DFT results

r2SCAN run on GaAg3 (space group Pm-3m) finished: average DOS within approximately ±0.2 eV of the Fermi level = 0.300 states/eV per atom
r²SCAN+rVV10 run on Zr2Cu4ZnAl (space group P-3m1), on the lattice of Zr2Ni4ZnAl finished: average DOS within approximately ±0.2 eV of the Fermi level = 0.437 states/eV per atom
r²SCAN+SOC run on Ca2Sb (space group P4/nmm), on the lattice of Y2Sb finished: average DOS within approximately ±0.2 eV of the Fermi level = 1.001 states/eV per atom
AM05 run on Ag2HgGeSe4 (space group I-42m), on the lattice of K2HgGeSe4 finished: average DOS within approximately ±0.2 eV of the Fermi level = 0.260 states/eV per atom